First-principles data

Q: What does r2SCAN give for palladium gallium boride (Pd8Ga2B) (C2/m, no. 12)?
A: The interband ε2 (3 eV) is 9.9 and the interband ε2 (5 eV) is 6.4.

Task: estimate the r2SCAN result for intermetallic TiTa3V8 (P3m1, no. 156).
Answer: interband ε2 (3 eV) 20 and interband ε2 (5 eV) 15

Q: What does r2SCAN+rVV10 give for strontium indium phosphide (SrInP) (Pnma, no. 62)?
A: The interband ε2 (0.5 eV) is 12, the interband ε2 (0.75 eV) is 8.2, the interband ε2 (1 eV) is 5.4, the interband ε2 (1.25 eV) is 4.2, the interband ε2 (1.5 eV) is 3.6 and the interband ε2 (2 eV) is 6.8.

Q: What does r2SCAN give for hafnium zinc oxide (Hf6Zn6O) (Fd-3m, no. 227)?
A: The interband ε2 (3 eV) is 12 and the interband ε2 (5 eV) is 7.3.

Task: estimate the r2SCAN result for Mg6RhCu5 (Cmmm).
Answer: interband ε2 (0.5 eV) 92, interband ε2 (0.75 eV) 50, interband ε2 (1 eV) 22, interband ε2 (1.25 eV) 13, interband ε2 (1.5 eV) 11 and interband ε2 (2 eV) 14

Task: estimate the r2SCAN+rVV10 result for La4P3Se (Cmmm).
Answer: interband ε2 (3 eV) 6.3 and interband ε2 (5 eV) 7.5

Q: What does r2SCAN give for intermetallic CaHfPd2 (P4/mmm, no. 123)?
A: The interband ε2 (0.5 eV) is 38, the interband ε2 (0.75 eV) is 38, the interband ε2 (1 eV) is 41, the interband ε2 (1.25 eV) is 22, the interband ε2 (1.5 eV) is 14 and the interband ε2 (2 eV) is 7.7.

Q: What does r2SCAN+rVV10 give for ordered La3AsSe0.5S1.5 (C2/m, no. 12)?
A: The interband ε2 (0.5 eV) is 20, the interband ε2 (0.75 eV) is 4.5, the interband ε2 (1 eV) is 1.9, the interband ε2 (1.25 eV) is 1.2, the interband ε2 (1.5 eV) is 0.91 and the interband ε2 (2 eV) is 1.3.